BaAgScTe3 in P21/m by r2SCAN+rVV10 -> V_zz(Sc) -1.17 ×10²¹ V/m², Sc-site field-gradient asymmetry parameter 0.51, Sc quadrupolar coupling constant C_Q (absolute value) 6.21 MHz, highest ν_NQR(Sc) 1.29 MHz
ScAuIn in P-62c by DFT-r2SCAN -> V_zz(Sc) -1.65 ×10²¹ V/m², Sc-site field-gradient asymmetry parameter 0.98, Sc quadrupolar coupling constant C_Q (absolute value) 8.80 MHz, highest ν_NQR(Sc) 1.69 MHz, V_zz(In) 8.35 ×10²¹ V/m², In-site field-gradient asymmetry parameter 0.82
TlNpBr4 in C2/c by r2SCAN+rVV10 -> V_zz(Tl) 8.43 ×10²¹ V/m², Tl-site field-gradient asymmetry parameter 0.66
Nb4Ru5Zn in P4/mmm by DFT-r2SCAN -> V_zz(Zn) -2.22 ×10²¹ V/m², Zn-site field-gradient asymmetry parameter 0.00, Zn quadrupolar coupling constant C_Q (absolute value) 6.54 MHz, highest ν_NQR(Zn) 1.96 MHz
Sr2Pt3Zn5 in Ibam by DFT-r2SCAN -> V_zz(Sr) 2.34 ×10²¹ V/m², Sr-site field-gradient asymmetry parameter 0.27, Sr quadrupolar coupling constant C_Q (absolute value) 17.3 MHz, highest ν_NQR(Sr) 2.86 MHz
Na4BaSi2Se6 in C2 by r2SCAN+rVV10 -> V_zz(Ba) -1.51 ×10²¹ V/m², Ba-site field-gradient asymmetry parameter 0.78, Ba quadrupolar coupling constant C_Q (absolute value) 8.64 MHz, highest ν_NQR(Ba) 4.74 MHz, V_zz(Si) -2.97 ×10²¹ V/m², Si-site field-gradient asymmetry parameter 0.17
K2Be3SiAs4 in C222 by DFT-r2SCAN -> V_zz(As) 12.0 ×10²¹ V/m², As-site field-gradient asymmetry parameter 0.13, As quadrupolar coupling constant C_Q (absolute value) 90.1 MHz, highest ν_NQR(As) 45.2 MHz
Ba3Bi4O12 in Im-3m by DFT-r2SCAN -> V_zz(Ba) 6.72 ×10²¹ V/m², Ba-site field-gradient asymmetry parameter 0.01, Ba quadrupolar coupling constant C_Q (absolute value) 38.3 MHz, highest ν_NQR(Ba) 19.2 MHz, V_zz(Bi) 10.2 ×10²¹ V/m², Bi-site field-gradient asymmetry parameter 0.00
Fr2RbZnF6 in Fm-3m by DFT-r2SCAN -> V_zz(Fr) 0.00 ×10²¹ V/m², V_zz(Rb) 0.00 ×10²¹ V/m², V_zz(Zn) 0.00 ×10²¹ V/m², V_zz(F) 12.1 ×10²¹ V/m², F-site field-gradient asymmetry parameter 0.00
Cu4CdZnSn2S8 in P-42m by DFT-r2SCAN -> V_zz(Zn) 0.97 ×10²¹ V/m², Zn-site field-gradient asymmetry parameter 0.00, Zn quadrupolar coupling constant C_Q (absolute value) 2.86 MHz, highest ν_NQR(Zn) 0.859 MHz
Dy3NSe3 in Pnma by DFT-r2SCAN -> V_zz(N) -1.15 ×10²¹ V/m², N-site field-gradient asymmetry parameter 0.31, N quadrupolar coupling constant C_Q (absolute value) 0.568 MHz, highest ν_NQR(N) 0.470 MHz
Ba3SrRu2O9 in C2/c by DFT-r2SCAN -> V_zz(Sr) -3.08 ×10²¹ V/m², Sr-site field-gradient asymmetry parameter 0.96, Sr quadrupolar coupling constant C_Q (absolute value) 22.7 MHz, highest ν_NQR(Sr) 3.49 MHz, V_zz(Ru) -2.01 ×10²¹ V/m², Ru-site field-gradient asymmetry parameter 0.59
Mg4ZrAu5 in P4/mmm by DFT-r2SCAN -> V_zz(Zr) 1.48 ×10²¹ V/m², Zr-site field-gradient asymmetry parameter 0.00, Zr quadrupolar coupling constant C_Q (absolute value) 6.29 MHz, highest ν_NQR(Zr) 1.89 MHz
La8Au2In in C2/m by DFT-r2SCAN -> V_zz(In) -6.12 ×10²¹ V/m², In-site field-gradient asymmetry parameter 0.28, In quadrupolar coupling constant C_Q (absolute value) 114 MHz, highest ν_NQR(In) 18.9 MHz
Na2HgIn2Cl6 in C2/m by r2SCAN+rVV10 -> V_zz(Na) -0.61 ×10²¹ V/m², Na-site field-gradient asymmetry parameter 0.58, Na quadrupolar coupling constant C_Q (absolute value) 1.52 MHz, highest ν_NQR(Na) 0.803 MHz, V_zz(In) -16.6 ×10²¹ V/m², In-site field-gradient asymmetry parameter 0.05
Sr3Al2Si4 in C2/m by DFT-r2SCAN -> V_zz(Al) 1.77 ×10²¹ V/m², Al-site field-gradient asymmetry parameter 0.86, Al quadrupolar coupling constant C_Q (absolute value) 6.29 MHz, highest ν_NQR(Al) 1.70 MHz